Computed values

O₅Ta₂ (Cmmm), substitutional P impurity at the O site (site 1 of 3), 1 in every 20 substituted / SevenNet-l3i5 (machine-learned potential) / substitutional energy 6.74 eV
Al₆TiW (P4/mmm), neutral Ti vacancy, pure-element reservoirs, 32-atom supercell / MACE-MPA-0 (machine-learned potential) / ΔEf 2.72 eV
Ag₃Na₅Se₄ (P-43m) / PET-MAD-S 1.6 (machine-learned potential) / arithmetic mean of the Voigt and Reuss shear moduli 16.61 GPa / E_VRH 43.10 GPa / ω_max(Γ) of the simulation cell 224.9 cm^-1 / mixing enthalpy with respect to Fm-3m Na₂Se and Fm-3m Ag₂Se -11.85 meV/atom / Poisson's ratio from the Hill-averaged bulk and shear moduli 0.298 / longitudinal wave speed cL in a polycrystal 3.619 km s⁻¹
LuO₇ScSi₂ (C2), substitutional N impurity at the O site (site 1 of 4), 1 in every 21 substituted / GGA-PBE / cell spin magnetic moment 1 μ_B / maximum local spin moment 0.532 μ_B
In2AsSb (P3m1), (11-20) surface, 8.9 Å film / rSCAN / electron affinity χ 3.92 eV
MoOS (P4/nmm), sheet, 2 layers / PBE+D3(BJ) / E_vac − EF 5.13 eV
RuNiGaAl (P4mm), (110) surface, 6.3 Å film / GGA-PBEsol / average nearest-neighbor distance ⟨dNN⟩ 2.493 angstrom / z_max − z_min of the slab's atomic positions 4.479 angstrom / shortest interatomic distance 2.408 angstrom
hcp Hf (P63/mmc), neutral N interstitial, 36-atom cell, from the pure elements / vdW-DF-cx (remark: doubtful: it includes the strain energy of another functional's geometry) / ΔEf -4.60 eV